Computed values

Compound, Symmetry, Case, Functional, Remark, Result
"F-substituted (4.3 N per nm², 3 F per N removed) AlN(10-10) with one F atop each top Al and one H atop each top N", -, "reaction N(surface) + 3 HF(g) → 3 F(surface) + NH3(g), lateral cell area of 0.93 nm²", rev-vdW-DF2//r2SCAN+rVV10, "not checked against measurements; a rebuilt layer, which a real surface needn't reach", mean energy change of the reaction on going from zero to this coverage -2.95 eV
wurtzite zinc(II) oxide, -, "lithium–silver defect pair (Li_i–Ag_Zn), charge 0, atom: Ag with 4 O at 2.16 to 2.50 Å, 1 Li at 2.51 Å and 1 Zn at 2.79 Å, part of the defect", DFT (r2SCAN), -, ground-state Bader charge of Ag 0.51 e
gas-phase oxidative addition TaHCp2 + N2H4 → TaH(NH2)2Cp2, -, -, ωB97M-V//ωB97X-D3(BJ), this method missed its lab check on activation energies; strong spin-orbit coupling is left out, enthalpy of the transition state at 298 K relative to the separated reactants for step 1 of 2 on the triplet pathway 91.6 kJ/mol
gas-phase dissociation Si(NMe2)2(OiPr)⁺ → Si(NMe2)(OiPr) + NMe2⁺ (rearranged), -, -, ωB97M-V//ωB97X-D3(BJ), not checked against measurements, dissociation energy (T = 0 K) 2.45 eV
tetragonal (P42/nmc) ZrO2 with Ba on 6.25% of the cation sites and Nb on 12.5% of the cation sites, -, "stress-free, one quasi-random Zr26Nb4Ba2O64 cell", r2SCAN+rVV10, "the tetragonal cell is distorted, and is tetragonal only on average", cell volume normalized per cation site 35.18 Å³
"SiO2(101) (α-cristobalite, 4.9 single silanols/nm²)", -, "band of the torsion of OH bonded to Si (2 modes per cell) at the reacting site before the step O-HfCl3* + glycol → O-HfCl2(OCH2CH2OH)* + HCl (earlier: HfCl4 binds at O-H and loses Cl as HCl), lateral cell size 1.6 nm²", r2SCAN+rVV10, "not checked against measurements; less sure, as it couples to atoms that were held", "infrared intensity I_⊥ (per cell, field perpendicular to the surface plane) 20 km/mol"
H3PO4-promoted aqueous hydrolysis of the B–O bond in the borosilicate glass model cluster BF2–OSi(OH)3, -, "associative attack at 1 molar etchant, with 3 more water molecules included explicitly", ωB97M-V/C-PCM//B3LYP-D4, this method missed its lab check, free energy of intermediate 1 (adduct) at 25 °C with respect to the separated reactants -28.5 kJ/mol
reaction cyclo[C(CHCH2)CHCHCHCH]* → cyclo[C(CCH2)CHCHCHCH]* + H* on Ni-terminated δ-Ni2Si(100) (axes b < a < c) precovered with 15.3 Si per nm², -, simulation cell of 1.05 nm² in the surface plane, harmonic transition-state theory on rev-vdW-DF2, "this method missed its lab check on clean surfaces' barriers; the barrier may be too high, as the path starts above the reactants' lowest state", log10 of the rate constant of the forward reaction in s⁻¹ at 200 °C -3.7; log10 of the rate constant of the forward reaction in s⁻¹ at 300 °C -0.8; log10 of the rate constant of the forward reaction in s⁻¹ at 400 °C 1.3
amorphous La2Si2O7 network, -, "reaction Si-O + H2 → Si-H + H-O of one molecule with one Si-O bond, at one 1.64 Å bond selected for low product energy, attacked Si coordinated by 4 O, leaving O by 1 Si and 2 La, its other bonds at 96° and 108° to the breaking bond", transition-state theory on r2SCAN+rVV10, not checked against measurements; a learned potential made the glass; other bonds change too; may be several orders of magnitude too high; the search is unsure in glasses with a metal; the highest of 3 saddles; a higher saddle may lie on the way; no tunnelling or back reaction, "lg r at 25 °C (reaction frequency r per bond in s⁻¹, gas uptake equilibrated at 1 bar) -18.3"
reaction AlH(CH3)2* → Al(CH3)2* + H* on Al-terminated γ-TiAl(110) precovered with 17.5 F per nm², -, simulation cell of 1.37 nm² in the surface plane, harmonic transition-state theory on optB88-vdW//rev-vdW-DF2, "the same calculation in rev-vdW-DF2 missed its lab check on clean surfaces' barriers; the layer has a lower arrangement that the search missed; the barrier may be too high, as the path starts above the reactants' lowest state; the surface itself rearranges; the layer rearranges into a higher form than its reference, and a lower one may exist; the search may have missed a lower arrangement of the layer; may include a further rebuilding of the surface; any barrier to entering the layer is left out", "common logarithm of the reaction probability per surface collision from the gas phase at 300 °C, layer blocking not included -3.2"
4H-silicon carbide, "P6_3mc, No. 186", "aluminum–aluminum defect pair (AlSi–AlSi), 4H polytype, charge 0, spin 1, on the quasi-cubic site of Si and the quasi-cubic site of Si, about Cs symmetry, nucleus: Si with 4 C at 1.86 to 1.90 Å, 3.75 Å from the atom with the most spin", hybrid DFT (HSE06), the ground state is unsure; probably depends on the cell's size, N↑ − N↓ in the atom's Voronoi cell 0.004 electrons; local s-channel spin population (PAW-sphere projection) -0.002 electrons; p-projected spin magnetization within the atom's PAW sphere 0.001 electrons; N_d↑ − N_d↓ in the atom's PAW sphere 0.008 electrons
first-order saddle point on the gas-phase protolysis pathway from W(OH)Cl5 + H2O to W(OH)2Cl4 + HCl, -, via the spin-singlet route, ωB97X-D3(BJ), -, modulus of the imaginary frequency ω‡ 752 1/cm; Hirshfeld charge of the first reactant fragment -0.04 e